Calculated properties

- amorphous As39Se48Te13: r²SCAN with HSE06's shift (remark: a learned potential made the glass; this method failed a lab check: Tauc gap, between like materials) calculated Tauc gap 1.25 eV